Calculated properties

At the PW6B95-D3(BJ)//ωB97X-D3(BJ) level, the reactant complex of the gas-phase ligand exchange Hf(N(CH3)2)3Cp + Zn(C2H5)2 → Hf(N(CH3)2)2(C2H5)Cp + Zn(N(CH3)2)(C2H5) (singlet) (remark: not checked against measurements) shows an enthalpy change from the free reactants at 298 K of -42.1 kJ mol⁻¹.
According to PBE0-D3(BJ)//ωB97X-D3(BJ), the product complex of the gas-phase protolysis Cu(dmap)2 + HCOOH → Cu(HCOO)(dmap) + Hdmap (doublet; Hdmap: 1-dimethylamino-2-propanol, dmap: 1-dimethylamino-2-propoxide) (remark: not checked against measurements) has an enthalpy change from the free reactants at 298 K of -105.0 kJ mol⁻¹.
According to PW6B95-D3(BJ)//ωB97X-D3(BJ), the product adduct in the gas-phase ligand-exchange reaction of MoF$_{5}$ with SiH$_{2}$Cl$_{2}$ to give MoHF$_{4}$ and SiHCl$_{2}$F (doublet) (remark: not checked against measurements) has an enthalpy change from the free reactants at 298 K of -75.5 kJ mol⁻¹.
According to PBE0-D3(BJ)//ωB97X-D3(BJ), an intermediate of the gas-phase ligand exchange Mo((CH3)3CN)2Cl2 + AlH3 → MoH((CH3)3CN)2Cl + AlH2Cl (singlet, with both the old and the new bonds) (remark: not checked against measurements) has an enthalpy change from the free reactants at 298 K of -128.7 kJ mol⁻¹.
At the ωB97M-V//ωB97X-D3(BJ) level, the reactant adduct in the vapor-phase protolysis step PtF$_{6}$ + CH$_{3}$SH → Pt(CH$_{3}$S)F$_{5}$ + HF (triplet) (remark: not checked against measurements; strong spin-orbit coupling is left out) shows an enthalpy change from the free reactants at 298 K of -217.0 kJ mol⁻¹.
At the ωB97M-V//ωB97X-D3(BJ) level, an intermediate formed when Ta(CH₃O)₅ undergoes gas-phase ligand exchange with AlCl₃ to yield Ta(CH₃O)₄Cl and Al(CH₃O)Cl₂ (in the singlet state, with the new bonds and those yet to be cleaved) (remark: not checked against measurements) shows an enthalpy change from the free reactants at 298 K of -210.5 kJ mol⁻¹.
At the r²SCAN-D4//ωB97X-D3(BJ) level, the gas-phase pre-insertion complex of SiH(CH$_{3}$)$_{3}$ and SiHCl leading to CH$_{3}$SiH(CH$_{3}$)SiHClCH$_{3}$ (singlet) (remark: not checked against measurements) shows an enthalpy change from the free reactants at 298 K of -56.5 kJ mol⁻¹.
According to r²SCAN-D4//ωB97X-D3(BJ), the reactant adduct in the vapor-phase protolysis step In(OH)$_{2}$Cl + H$_{2}$O → In(OH)$_{3}$ + HCl (singlet) (remark: not checked against measurements) has an enthalpy change from the free reactants at 298 K of -74.9 kJ mol⁻¹.